## NbFeSe4 (space group No. 187)
PBE+D3(BJ) results
near-Fermi-level density of states (DOS, window half-width ≈ 0.4 eV): 0.639 states/eV per atom
degree of spin polarisation around E_F: -10.72 %
maximum local spin moment: 1.690 μ_B

## CsCl-type RuSi (space group No. 221), substitutional palladium impurity at the ruthenium site (Pd(Ru)), 12.5% Pd substitution
PBE results
near-Fermi-level density of states (DOS, window half-width ≈ 0.4 eV): 0.365 states/eV per atom

## epsilon-W2C, substitutional titanium impurity at the tungsten site (Ti(W)), 16.7% Ti substitution
LDA results
near-Fermi-level density of states (DOS, window half-width ≈ 0.4 eV): 0.448 states/eV per atom

## NiMoP (space group No. 189), substitutional arsenic impurity at the phosphorus site (As(P)) (3-fold site), 16.7% As substitution
PBEsol results
near-Fermi-level density of states (DOS, window half-width ≈ 0.4 eV): 0.667 states/eV per atom

## RuIrO4 (space group No. 65)
PBEsol results
near-Fermi-level density of states (DOS, window half-width ≈ 0.4 eV): 0.532 states/eV per atom

## 1T-PtSe2 (space group P-3m1), Sb substituting for Se, under -2% of biaxial strain in the (0001) plane, 1 in 18
LDA results
remark: doubtful: the average over energy may be far from the value at the Fermi level itself, and can even change the other way
near-Fermi-level density of states (DOS, window half-width ≈ 0.4 eV): 0.268 states/eV per atom

## δ′-NbN (space group No. 194), neutral nitrogen vacancy defect (Vac(N)), 36-atom host supercell
PBEsol results
near-Fermi-level density of states (DOS, window half-width ≈ 0.4 eV): 0.295 states/eV per atom

## PtTe2 (space group No. 164), neutral tellurium on the platinum site (Te(Pt)), 27-atom host supercell
PBE+D3(BJ) results
near-Fermi-level density of states (DOS, window half-width ≈ 0.4 eV): 0.430 states/eV per atom

## In2Sc6CN (space group No. 225)
r2SCAN results
near-Fermi-level density of states (DOS, window half-width ≈ 0.4 eV): 0.319 states/eV per atom
Hill-averaged shear modulus G_H: 89.58 GPa
aggregate Young's modulus Y (VRH): 210.8 GPa
frequency of the highest optical mode at Γ in the computed cell: 526.6 cm-1
E_mix (ref. Sc3InN and Sc3InC, both Pm-3m): -9.395 meV/atom

## Co2Ta (space group No. 227), substitutional platinum impurity at the cobalt site (Pt(Co)), sublattice concentration 1/16
PBEsol results
near-Fermi-level density of states (DOS, window half-width ≈ 0.4 eV): 1.371 states/eV per atom
degree of spin polarisation around E_F: -9.71 %
maximum local spin moment: 0.292 μ_B

## Ni4Pd4PtFe3 (space group No. 6)
PBE results
near-Fermi-level density of states (DOS, window half-width ≈ 0.4 eV): 0.929 states/eV per atom
degree of spin polarisation around E_F: -57.80 %
maximum local spin moment: 3.163 μ_B

## orthorhombic PtSi, substitutional silver impurity at the platinum site (Ag(Pt)), 6.25% Ag substitution
rev-vdW-DF2 results
near-Fermi-level density of states (DOS, window half-width ≈ 0.4 eV): 0.264 states/eV per atom

## antiperovskite InSc3C (space group No. 221)
PBE results
near-Fermi-level density of states (DOS, window half-width ≈ 0.4 eV): 0.311 states/eV per atom
frequency of the highest optical mode at Γ in the computed cell: 516.7 cm-1

## Ti5CN4 (space group C2/m), neutral N vacancy (site 1 of 2), 30-atom cell
PBEsol results
near-Fermi-level density of states (DOS, window half-width ≈ 0.4 eV): 0.366 states/eV per atom

## Bi2Tl (space group No. 191)
PBE results
remark: doubtful
near-Fermi-level density of states (DOS, window half-width ≈ 0.4 eV): 0.439 states/eV per atom

## NiCo3Si8 (space group No. 65), substitutional germanium impurity at the silicon site (Ge(Si)) (next to 2 Co and 2 Ni), 3.12% Ge substitution
r2SCAN results
near-Fermi-level density of states (DOS, window half-width ≈ 0.4 eV): 0.243 states/eV per atom